First-principles data

formula & symmetry & theory & computed least direct gap [eV] \\
\hline
monoclinic AgGa11O12F12 & C2, No. 5 & hybrid DFT (HSE06) & 2.58 \\